Computed values

With DFT (PBE), we obtain for tetragonal Ba5 Si3 (112) (space group #140) a surface formation energy of 0.41 J/m^2.